Simulation summary

compound, system, method, remark, internal electric field along the film normal (positive along the polarization) [MV/cm]
short-circuited TaN(111)/ZrO₂(001)/TaN(111) capacitor with a polar Pca2_1 film and Ta-terminated electrodes, "8 cation planes thick, rock-salt TaN strained to fit the film, abrupt single-domain model, polarization counted from cubic fluorite", TASK on r2SCAN+rVV10 geometries, not checked against measurements; an electrode reconstructed, 3.7